When a surface O atom (bonded to H and Si, and to Ru of the adsorbate; level with the adsorbate-free surface's top heavy atom) beside the adsorbed product of the step O-H* + Ru(EtCp)(dmpd) → O-Ru(EtCp)* + Hdmpd (dmpd = 2,4-dimethylpentadienyl) on hydroxylated α-cristobalite SiO2(101) (single silanols, 4.9 OH/nm²) (adsorbed at an areal density of 0.61/nm²) is calculated with HSE06 ΔSCF on r2SCAN+rVV10 geometries (remark: its lab check passed, but had no case like this; the product may have lower forms), the O 1s XPS binding energy referred to the vacuum level of the surface before adsorption and calibrated to a single measured peak is 539.23 eV and the ΔE_B(O 1s) relative to the substrate line is 1.28 eV.